compound	space group	system	theory	E_form [eV]
Pb2AlNbO6	Pm	neutral point defect Nb(Pb), 30-atom simulation cell, with respect to the elemental phases	PET-OMat-S+D3(BJ) (machine-learned potential)	1.01